First-principles data

bare Ru(0001) surface, bis(cyclopentadienyl)ruthenium adsorbed on a full inhibitor layer of trimethoxy(propyl)silane (bound by Si(nPr)(OMe)3 → SiC6H15O3* + ½ H2; 1.9 per nm²), less one molecule per cell,, cell footprint 1.57 nm²; transition-state theory on optB88-vdW//r2SCAN+rVV10 (remark: not checked against measurements; it binds more strongly between the inhibitors; rates may be too high at low temperature; with estimated vibrations); Arrhenius activation energy E_a,des for desorption of the intact molecule, T = 250 °C 1.04 eV; log10 of the molecular desorption rate constant in s⁻¹ at 150 °C 3.9; log10 of the molecular desorption rate constant in s⁻¹ at 250 °C 6.3; log10 of the molecular desorption rate constant in s⁻¹ at 350 °C 7.8
OH-terminated amorphous SiO2 (4.1 OH nm⁻²), RuO4 adsorbed on a full inhibitor layer of pivalic acid (bound by tBuCOOH + OH* → C5H9O2* + H2O; 2.8 per nm²), cell footprint 1.45 nm²; transition-state theory on HSE06-D3(BJ)//r2SCAN+rVV10 (remark: not checked against measurements; one patch of a glass that a learned potential made; the slab has a lower form; with estimated vibrations); Arrhenius activation energy E_a,des for desorption of the intact molecule, T = 250 °C 0.48 eV; log10 of the molecular desorption rate constant in s⁻¹ at 150 °C 9.7; log10 of the molecular desorption rate constant in s⁻¹ at 250 °C 10.8; log10 of the molecular desorption rate constant in s⁻¹ at 350 °C 11.5
bare W(110) surface, tetrakis(dimethylamido)zirconium adsorbed on a full inhibitor layer of aniline (bound by aniline → C6H6N* + ½ H2; 2.0 per nm²), less one molecule per cell,, cell footprint 1.48 nm²; transition-state theory on optB88-vdW//r2SCAN+rVV10 (remark: not checked against measurements; with estimated vibrations); Arrhenius activation energy E_a,des for desorption of the intact molecule, T = 250 °C 2.43 eV; log10 of the molecular desorption rate constant in s⁻¹ at 150 °C -4.9; log10 of the molecular desorption rate constant in s⁻¹ at 250 °C 0.7; log10 of the molecular desorption rate constant in s⁻¹ at 350 °C 4.4
HfO2 (amorphous, bare surface), tetrakis(dimethylamido)hafnium adsorbed, cell footprint 1.19 nm²; transition-state theory on HSE06-D3(BJ)//r2SCAN+rVV10 (remark: not checked against measurements; one patch of a glass that a learned potential made; the adsorbed molecule has a nearly broken bond); Arrhenius activation energy E_a,des for desorption of the intact molecule, T = 250 °C 3.90 eV; log10 of the molecular desorption rate constant in s⁻¹ at 150 °C -23.1; log10 of the molecular desorption rate constant in s⁻¹ at 250 °C -14.2; log10 of the molecular desorption rate constant in s⁻¹ at 350 °C -8.2; log10 of the molecular desorption rate constant in s⁻¹ at 450 °C -3.9
a-Si3N4 surface bearing 4.3 NH2 groups and 4.3 NH groups per nm², methoxo(methyl)bis(methylcyclopentadienyl)hafnium adsorbed on a full inhibitor layer of acetic acid (bound by AcOH + NH2* → C2H3O2* + NH3; 4.3 per nm²), less one molecule per cell,, cell footprint 1.16 nm²; transition-state theory on optB88-vdW//r2SCAN+rVV10 (remark: not checked against measurements; one patch of a glass that a learned potential made; the slab has a lower form; with estimated vibrations); Arrhenius activation energy E_a,des for desorption of the intact molecule, T = 250 °C 1.22 eV; log10 of the molecular desorption rate constant in s⁻¹ at 150 °C 4.1; log10 of the molecular desorption rate constant in s⁻¹ at 250 °C 7.0; log10 of the molecular desorption rate constant in s⁻¹ at 350 °C 8.8
OH-terminated amorphous Al2O3 (7.2 OH nm⁻²), MoO2Cl2 adsorbed on a full inhibitor layer of chlorotrimethylsilane (bound by SiMe3Cl + H* → SiC3H9* + HCl; 2.7 per nm²), less one molecule per cell,, cell footprint 1.11 nm²; transition-state theory on ωB97M-V//r2SCAN+rVV10 (remark: not checked against measurements; one patch of a glass that a learned potential made; the slab has a lower form; with estimated vibrations); Arrhenius activation energy E_a,des for desorption of the intact molecule, T = 400 °C 1.16 eV; log10 of the molecular desorption rate constant in s⁻¹ at 250 °C 6.7; log10 of the molecular desorption rate constant in s⁻¹ at 400 °C 9.2; log10 of the molecular desorption rate constant in s⁻¹ at 550 °C 10.8
NH/TiN(111) (1 ML, adsorbed at the next-layer N sites), bis(ethylcyclopentadienyl)ruthenium adsorbed, cell footprint 0.93 nm²; transition-state theory on rev-vdW-DF2//r2SCAN+rVV10 (remark: not checked against measurements); Arrhenius activation energy E_a,des for desorption of the intact molecule, T = 250 °C 0.78 eV; log10 of the molecular desorption rate constant in s⁻¹ at 150 °C 8.2; log10 of the molecular desorption rate constant in s⁻¹ at 250 °C 10.0; log10 of the molecular desorption rate constant in s⁻¹ at 350 °C 11.2; log10 of the molecular desorption rate constant in s⁻¹ at 450 °C 12.0